DFT results

Within r2SCAN+rVV10, bis(cyclopentadienyl)dimethylhafnium adsorbed on a full inhibitor layer of butanethiol (bound by BuSH → C4H9S* + ½ H2; 6.1 per nm²), less one molecule per cell, on bare Cu(111) (1.48 nm² cell) is found to have a minimum molecule–inhibitor H–H distance of 2.23 Å, a Δz of the precursor's Hf from the undisturbed layer's top heavy atom, positive above it of 2.7 Å and a net Bader charge of the adsorbed molecule of 0.01 e. Tetraisopropoxohafnium adsorbed on a full inhibitor layer of aniline (bound by aniline + OH* → C6H6N* + H2O; 4.2 per nm²), less one molecule per cell, on amorphous HfO2 with 6.7×10¹⁴ OH/cm² (10 Pa gas pressure, 1.19 nm² cell) was studied in transition-state theory on r2SCAN+rVV10 (remark: not checked against measurements; crowded by its periodic images; one patch of a glass that a learned potential made; with estimated vibrations), where its log10 of the equilibrium fractional coverage by the intact molecule at 250 °C, ignoring reactions equals -6.4. Within transition-state theory on rev-vdW-DF2//r2SCAN+rVV10, the reaction Ru(EtCp)2 → C14H17Ru* + H* (by C-H scission; Ru(EtCp)2 = bis(ethylcyclopentadienyl)ruthenium) at a full inhibitor layer of benzenethiol (bound by PhSH → C6H5S* + ½ H2; 1.9 per nm²) on bare Ru(0001) (1.57 nm² cell, gas at 10 Pa) (remark: not checked against measurements; the inhibitors move aside, over an unknown barrier; with estimated vibrations) is found to have an Arrhenius Ea of the reaction from the adsorbed state at 250 °C of 0.87 eV, a common logarithm of the forward reaction rate coefficient (per second, from the adsorbed state) at 250 °C of 4.4, a base-10 logarithm of the reverse rate coefficient in s⁻¹ at 250 °C of 11.6 and a log10 of the reactive sticking coefficient at 250 °C of -8.3. Within transition-state theory on rev-vdW-DF2//r2SCAN+rVV10, the reaction [C4H9S]* + GaMe3 → Me* + [C4H9S]GaMe2 (GaMe3 = trimethylgallium) at a full inhibitor layer of butanethiol (bound by BuSH → C4H9S* + ½ H2; 5.6 per nm²) on bare TiN(100) (1.78 nm² cell, gas at 10 Pa) (remark: not checked against measurements; in the adsorbed product the ligand only bridges to the surface; the reference layer relaxed to a lower form; the separated products may be too high; with estimated vibrations) is found to have an EA (Arrhenius) for volatile product desorption at 250 °C of 0.82 eV and a log10 k_des (k_des in s⁻¹) for the gaseous product at 250 °C of 12.5.